Simulation summary

compound & space group & functional & calculated bandgap energy [eV] \\
\hline
BiB3O6 & C2, no. 5 & HSE06 hybrid DFT & 5.32 \\
CsCl3 & R-3m, no. 166 & G0W0 with spin-orbit coupling & 5.33 \\